DFT results

At the HSE06-D3(BJ)//r2SCAN+rVV10 level, the ligand transfer F* + NbCl5 → Cl* + NbFCl4, which hands Cl to a top Al atom (originally bonded to 6 F) on six-coordinate site of α-AlF3(01-12) (A = 1.92 nm² per surface cell) (remark: not checked against measurements) shows an energy of the most stable bound state found, relative to the separated reactants of -1.93 eV and an energy of the separated products relative to the most strongly bound state found of 2.04 eV.
At the r2SCAN+rVV10 level, the ligand transfer F* + SiCl4 → Cl* + SiFCl3, which hands Cl to a top Ga atom (originally bonded to 3 F and 2 O) on fluorinated β-Ga2O3(010), θ(F) = 11.6 nm⁻² (A = 1.37 nm² per surface cell) (remark: not checked against measurements; the surface is metastable, as it has a lower form) shows an energy of the most stable bound state found, relative to the separated reactants of -1.71 eV.